[PET-OMAD-S (machine-learned potential)] La3Ag2Zn (P4/mmm), (110) surface, 10.6 Å film: surface energy σ = 0.7 J m⁻²
[HSE06] copper molybdate (#63), (110) surface plane, 9.6 Å film (remark: doubtful: it includes the strain energy of another functional's geometry): surface energy σ = 2.4 J m⁻²
[r2SCAN+D4] wurtzite boron phosphide, (10-10) surface plane, 8.3 Å film (remark: doubtful: it includes the strain energy of another functional's geometry): surface energy σ = 1.8 J m⁻²
[WC] magnesium beryllium phosphide (MgBe2P2) (#164), (11-20) surface plane, 10.9 Å film (remark: doubtful: it includes the strain energy of another functional's geometry): surface energy σ = 1.2 J m⁻²
[PET-OMat-S (machine-learned potential)] titanium monoselenide (#62), (110) surface plane, 6.0 Å film: surface energy σ = 1.0 J m⁻²
[BEEF-vdW] Nb-Rh-Co compound Nb2RhCo2 (#127), (100) surface plane, 6.7 Å film (remark: doubtful: it includes the strain energy of another functional's geometry): surface energy σ = 2.7 J m⁻²
[WC] gold oxide (AuO) (#88), (110) surface plane, 12.0 Å film (remark: doubtful: it includes the strain energy of another functional's geometry): surface energy σ = 0.8 J m⁻²
[HSE06] α-quartz GeO2 (P3121), (10-11) surface, 13.8 Å film: surface energy σ = 1.5 J m⁻²